Crystal & Symmetry & System & Theory & Remark & Result & experiment \\
\hline
Ti3ZrC4 & P-6m2 & - & PBEsol+DMFT & - & largest long-lived d-shell local moment in the paramagnetic state 0.074 μB; largest unscreened (instantaneous) d-shell local moment 1.528 μB; mass enhancement m*/m 1.059 & - \\
Cu2SnCl6 & R3 & - & DFT (PBEsol) & doubtful & average electronic part of the relative permittivity 5.255; orientationally averaged refractive index in the long-wavelength limit 2.292 & - \\
anatase TiO2 & I41/amd & - & optB88-vdW & - & theoretical band-gap energy 2.02 eV & band gap 3.2 eV (anatase) \\
ZrMoTiTe6 & R3 & - & BEEF-vdW & - & mean atomic volume 29.2 A^3/atom & - \\
V2CGa & R-3m & - & DFT (PBEsol) & - & ΔE$_f$ -0.53 eV atom⁻¹ & - \\
spinel MgV$_2$O$_4$ & Fd-3m & +1.6% uniaxial strain along [001] & HSE06 hybrid DFT & not the ground state & net spin moment 0.57 μB per atom & - \\
Al$_3$Ru$_2$ & P-3m1 & - & HSE06 hybrid DFT & - & mean atomic volume 15.1 A^3/atom & - \\
ordered MgS$_{0.5}$Se$_{0.5}$ & I-42d & - & r2SCAN meta-GGA & - & lattice parameter a 5.798 Å; c lattice constant 11.57 Å; crystal density 2.726 g/cm^3; mean nearest-neighbour distance 2.483 Å; smallest first-neighbour distance of magnesium 2.456 Å; longest center-to-vertex distance in the Mg coordination polyhedron 2.563 Å & - \\